| Crystal | Symmetry | System | Functional | Remark | Result |
|---|---|---|---|---|---|
| Zn substituting for Ir at the Σ5 (310)[001] symmetric tilt grain boundary in CsCl-type IrAl | - | one solute atom per 0.85 nm² | DFT-PBEsol | not checked against measurements | solute-induced change in the work of separation per solute atom in the Rice-Wang model, lowest-energy site on either fracture surface (negative = embrittling) -1.04 eV |
| zinc-blende ZnSe | #216 | P at the Se position (P_Se), in its lowest form at each charge | DD-r²SCAN | not checked against measurements | isotropic elastic dipole in charge state -1 with the Fermi level at the VBM (positive for lattice expansion) -2.1 eV |
| gaseous CH2ClCH2Cl | - | name: 1,2-dichloroethane | binary-encounter-Bethe (BEB) theory on G0W0 levels//ωB97X-D3(BJ) | not checked against measurements | position of the maximum in the electron ionisation cross-section 71 eV |
| low-density a-SiO₂ | - | reaction Si-O + HCl → Si-Cl + H-O of one molecule with one Si-O bond, at one 1.62 Å bond picked for a low transition state, with the attacked Si bonded to 4 O, and the leaving O to 2 Si at an angle of 129° to the bond, with the molecule beside it, before it reacts | r²SCAN+rVV10 | the glass is a bond-switching model | atoms-in-molecules (AIM) charge on the Si undergoing attack 3.26 e; Bader charge on the leaving O atom -1.63 e; Bader charge on the Cl atom of the molecule -0.31 e; partial charge (Bader) on the transferred H 0.32 e |
| GaAs(110) (clean surface) | - | etch step (*As)2(*AsBr)GaBr → the surface without it + GaBr(g) (GaBr leaving; once the site has reacted with 1 Br2), 1.35 nm² cell | rev-vdW-DF2//r²SCAN+rVV10 | not checked against measurements; a spin crossing wasn't calculated; a structure isn't fully relaxed; it's only for a move to another site; the saddle may be that of another motion | kinetic barrier 2.07 eV; E(TS) − E(adsorbed products) 0.98 eV |
| wurtzite cadmium selenide | - | interstitial Pt (Ptᵢ) | DD-RSH-CAM | a lower state may be missing; spin-orbit coupling matters here, and is left out; less sure for a partly filled d or f shell; this method missed its lab check | E(+2/+1) - E_VBM 0.60 eV; E_CBM - E(+2/+1) 1.51 eV; E(+1/0) - E_VBM 0.88 eV; E_CBM - E(+1/0) 1.23 eV |
| a single Ru adatom on Au(111) under 3% of biaxial compression | - | - | transition-state theory on r²SCAN+rVV10 | not checked against measurements | adatom hop rate per path along the easy diffusion direction at 25 °C 4.7e+10 s⁻¹; adatom hop rate per path along the easy diffusion direction at 100 °C 1.1e+11 s⁻¹ |
| amorphous Ga-Zn oxide (Ga:Zn = 2:1) | - | Zn atom (bonded to 4 O; 3.03 Å from the defect) at an O vacancy holding one H (charge +1; as H on metal; the missing O was bonded to 2 Ga and 1 Zn; nearest metals Ga at 1.9 Å, Zn at 2.0 Å, Ga at 2.5 Å, Ga at 2.5 Å and Zn at 3.5 Å) | LAK on r²SCAN geometries | such values missed their lab check; a learned potential made the glass; includes a lasting rearrangement of the glass | ⁶⁷Zn quadrupole coupling constant (C_Q) 10.0 MHz |